We ran ωB97X-D3(BJ) on gaseous Ti(SiH3)(NMe2)3⁺ (doublet, rearranged, cation of: tris(dimethylamido)(silyl)titanium) and found that its Hirshfeld charge of the titanium atom is 0.50 e and its Hirshfeld ρ_s(Ti) is 0.94. When gaseous TiCl3(dmp) (name: trichloro(3-dimethylaminopropyl)titanium) is calculated with ωB97X-D3(BJ), the Hirshfeld charge of the titanium atom is 0.39 e, the algebraically smallest Hirshfeld charge of an individual chlorine atom is -0.20 e, the most positive chlorine Hirshfeld atomic charge is -0.17 e and the Hirshfeld charge on the 3-dimethylaminopropyl ligand is 0.17 e.